{"compound": "(112) symmetric tilt grain boundary about the [1-10] axis in θ-CuAl2, with Ag replacing Cu", "system": "1.21 solute atoms per nm²", "method": "DFT-PBEsol", "remark": "not checked against measurements; may include another fault beside the boundary; a lower structure may exist", "lowest segregation energy relative to the same kind of site in bulk CuAl2 (negative if bound) [eV]": -0.38}